DFT results

| compound | case | theory | remark | result |
|---|---|---|---|---|
| zinc-blende GaAs | Ru_Ga, charge +1, no free-carrier scattering, 1e20 defects/cm³ | r²SCAN + T-matrix and Boltzmann transport | this method missed its lab check on dopants that give free carriers; the defect's scattering is probably a little low | reduction of the lattice thermal conductivity at 300 K 16 %; added thermal resistivity at 300 K 4.4 m K/kW |
| N_O defect in a-In-Ga-Zn-O with a cation ratio of In:Ga:Zn = 2:2:1 | mean over 3 sites with 2 In + 1 Ga around the defect's anion, Fermi level at the conduction band minimum, against ½N2 and ½O2 | DFT-HSE06 | a learned potential made the glass; not checked against measurements, and a related check on crystals missed; a single hole may be bound too weakly | formation energy (charge 0) 4.53 eV |
| the reaction Ni(EtCp)2* → Ni(cyclo[C(CHCH3)CHCHCHCH])(EtCp)* + H* on Al/Ni-terminated NiAl(110) precovered with 12.2 Al per nm² | 1.64 nm² cell | RPBE//rev-vdW-DF2 | it binds differently on the clean surface | energy of the transition state less that on the clean surface, both relative to the gas -0.24 eV |
| bare copper(110) | reaction Hf(NMe2)4 → C8H23HfN4* + H* (by C-H scission; Hf(NMe2)4 = tetrakis(dimethylamido)hafnium) at a full inhibitor layer of butanethiol (bound by BuSH → C4H9S* + ½ H2; 5.6 per nm²), less one molecule per cell,, 1.08 nm² cell | r²SCAN+rVV10 | the inhibitors move aside, over an unknown barrier | Bader charge of the reacting Cu atom at the transition state 0.12 e; Bader charge of the reacting C atom at the transition state 0.53 e; Bader charge of the reacting H atom at the transition state -0.25 e |